First-principles data

With r²SCAN, we obtain for Zr2ZnN (zirconium zinc nitride) (space group Cmcm, No. 63) a ΔEf of -1.15 eV/atom. Calculations on an Al2Cs2P2S(010) slab (space group C2/m, No. 12) (5.9 Å thick film) with WC yield an electron affinity (EA) of 2.27 eV. Calculations on the (100) surface of Ru-Rh compound Ru3Rh (space group Imm2, No. 44) (6.7 Å thick film) with HSE (remark: doubtful: it includes the strain energy of another functional's geometry) yield a specific surface energy of 3.45 J m⁻². Calculations on the (110) surface of VHfTaC3 (vanadium hafnium tantalum carbide) (space group I4mm, No. 107) (8.8 Å thick film) with HSE03 (remark: doubtful: it includes the strain energy of another functional's geometry) yield a specific surface energy of 1.29 J m⁻².